First-principles data

compound & system & functional & remark & log10 of net reaction events per site per second at 150 °C, disregarding competing reactions & log10 of net reaction events per site per second at 250 °C, disregarding competing reactions & log10 of net reaction events per site per second at 350 °C, disregarding competing reactions \\
\hline
amorphous SiO$_{2}$ film surface with an areal OH density of 4.1/nm² & reaction O-[C5H13O2Si]* + Hf(OtBu)4 → O-Hf(OtBu)3* + [C5H13O2Si]OtBu (Hf(OtBu)4 = tetrakis(tert-butoxo)hafnium) at a full inhibitor layer of trimethoxy(propyl)silane (bound by Si(nPr)(OMe)3 + H* → SiC5H13O2* + CH4O; 2.8 per nm²), less one molecule per cell,, 1.45 nm² supercell, gas pressure 10 Pa & transition-state theory on r2SCAN+rVV10 & not checked against measurements; an unconfirmed saddle; crowded by its periodic images; one patch of a glass that a learned potential made; the separated products may be too high; the slab has a lower form; with estimated vibrations & -25.6 & -22.5 & -20.3 \\